{"formula": "ordered Cd0.5Hg0.5S", "sg": "P-4m2, No. 115", "case": "superlattice, 2/2 stacking", "xc": "DFT (PBEsol)", "average volume per atom [Å3/atom]": 25.0}
{"formula": "SnIrSc2", "sg": "P4/mmm, No. 123", "xc": "DFT (PBEsol)", "calculated density [g cm⁻³]": 8.682, "mean NN distance [Å]": 2.851, "lattice constant a [Å]": 3.113, "unit-cell parameter c [Å]": 7.911, "Ir-site bond length averaged over the 8 nearest neighbours [Å]": 2.763}
{"formula": "Zr2InN", "sg": "P63/mmc", "xc": "DFT (LDA)", "remark": "without LO-TO splitting", "highest phonon wavenumber at q = 0 (without LO–TO splitting) [1/cm]": 543}
{"formula": "SrGeAs2O8", "sg": "C2/m", "xc": "MACE-MPA-0 (machine-learned potential)", "Voigt–Reuss–Hill shear modulus [GPa]": 41.08, "VRH Young's modulus [GPa]": 100.8, "VRH Poisson's ratio": 0.227, "polycrystalline P-wave velocity [km s⁻¹]": 5.165, "aggregate shear-wave velocity VS [km s⁻¹]": 3.070, "θD from the mean sound velocity [K]": 420.9}
{"formula": "RuLaBa2O6", "sg": "P-1, No. 2", "case": "under 4 GPa", "xc": "vdW-DF-cx", "remark": "not the ground state", "magnetic moment per atom [μB/atom]": 0.30}
{"formula": "HgAgSr2", "sg": "Amm2, No. 38", "xc": "WC", "DOS within ~0.2 eV of EF [states/eV per atom]": 0.677, "mean carrier speed at the Fermi energy [10⁵ m/s]": 4.232}
{"formula": "CdGeBr6", "sg": "R-3, No. 148", "case": "keeping the CdSiBr6 lattice", "xc": "DFT (r2SCAN)", "remark": "doubtful", "direction-averaged optical dielectric constant": 5.612, "static refractive index n(0) averaged over directions": 2.369}
{"formula": "YAl2", "sg": "P6/mmm", "case": "+2% biaxial strain in the (0001) plane", "xc": "MACE-MPA-0 (machine-learned potential)", "remark": "without LO-TO splitting", "highest phonon wavenumber at q = 0 (without LO–TO splitting) [1/cm]": 307}